Calculated properties

compound & symmetry & system & method & remark & result & observed \\
\hline
L12 TiPd3 & - & -1% biaxial strain parallel to (111) & GGA-PBEsol & - & mean density of states in a window of roughly ±0.2 eV centred on EF 0.538 states/eV per atom; mean Fermi speed 2.129 10⁵ m/s; elastic strain energy 4.102 meV per atom; mean in-plane normal stress in the tension-positive convention -4.489 GPa & - \\
CaPt4In2Sn & R-3m & - & SOGGA & - & enthalpy of formation -0.52 eV/atom & - \\
VGaO3 & P63/mmc & - & GGA-PBEsol & - & total magnetic moment per atom 0.40 Bohr magnetons per atom & - \\
CuMnO2 & P-1 & +1% biaxial strain parallel to (001) & DFT-LDA & - & total magnetic moment per atom 0.00 Bohr magnetons per atom & - \\
Mg4IrPdIn2 & P-6m2 & - & MACE-MPA-0 (machine-learned potential) & - & average volume per atom 20.1 Å³ per atom & - \\
CaGa2S4 & I422 & - & HSE & - & calculated band gap 3.77 eV & CaGa2S4 (orthorhombic, Fddd): band gap = 4.2 eV \\
TiNb3W3Al & R3 & +1.5% uniaxial strain along [11-20], other dimensions held & MACE-MPA-0 (machine-learned potential) & - & elastic strain energy 3.079 meV per atom; longitudinal stress in uniaxial tension (+) or compression (−) 3.853 GPa & - \\
C4H12CuN2O4 & P21/c & at 1 GPa & PBEsol+U+SOC & doubtful & average electron effective mass 4.77 m_0 & - \\
ZrRh4Au4 & I4/mmm & - & PET-OMat-S (machine-learned potential) & - & enthalpy of formation -0.20 eV/atom & - \\
Sr4AuAg3 & Pmm2 & lattice fixed to that of Sr4AuZn3 & vdW-DF2 & - & mean density of states in a window of roughly ±0.2 eV centred on EF 0.617 states/eV per atom & - \\
Ca2H3Br & P-3m1 & -0.8% uniaxial strain along [0001] & r²SCAN & - & elastic strain energy 0.305 meV per atom; longitudinal stress in uniaxial tension (+) or compression (−) -0.676 GPa & - \\
α-SnSe & Pnma & +1.12% shear strain between [010] and [001] & GLLB-SC & - & hole conductivity effective mass (directional harmonic mean) 0.350 m_0 & unstrained SnSe (orthorhombic, distorted NaCl, Pnma): hole mass = 0.15 m_e \\